Computed values

α-cristobalite SiO2(101) with 4.9 single silanols per nm², band of the symmetric C-H stretch of CH3 bonded to Ga (2 modes per cell) at the reacting site after the step O-SiMe3* + GaMe3 → O-GaMe2* + SiMe4 (earlier: SiMe3(NMe2) binds at O-H and loses NMe2 as HNMe2), 1.6 nm² cell by r2SCAN+rVV10 (remark: not checked against measurements; the product may have lower forms) → IR intensity per cell from the dynamic dipole normal to the surface 3.0 km/mol